Simulation summary

According to r²SCAN on HSE06 geometries, interstitial N paired with Ti incorporated on the Si sublattice in 4H-SiC in P63mc, no. 186 (4H polytype, charge 0, spin 1/2, on the quasi-cubic site of Si, about Cs symmetry, nucleus: N with 1 C at 1.34 Å, 1 Si at 1.67 Å and 1 Ti at 1.92 Å, part of the defect and with the most spin) has a site spin magnetisation (Voronoi-cell integration) of 0.474 electrons.

According to r²SCAN on HSE06 geometries, Si incorporated on the Al sublattice paired with Ge incorporated on the Al sublattice in wurtzite AlN in P63mc, no. 186 (charge +1, spin 1/2, about Cs symmetry, nucleus: Al with 4 N at 1.88 to 1.90 Å, 3.16 Å from the atom with the most spin, mean of 2 alike) (remark: this charge is never the stable one) has a site spin magnetisation (Voronoi-cell integration) of 0.008 electrons.

At the PBEsol on HSE06 geometries level, Tc incorporated on the Si sublattice in alpha-quartz SiO2 (charge +1, spin 1, about C2 symmetry, nucleus: Tc with 4 O at 1.80 Å, part of the defect and with the most spin) shows a site spin magnetisation (Voronoi-cell integration) of 1.286 electrons.

According to DD-PBE0 on HSE06 geometries, Sr incorporated on the Hf sublattice in baddeleyite-type HfO2 (charge -1, spin 1/2, about C1 symmetry, nucleus: Hf with 7 O at 1.97 to 2.30 Å, 2.09 Å from the atom with the most spin) (remark: this charge is never the stable one) has a site spin magnetisation (Voronoi-cell integration) of -0.012 electrons.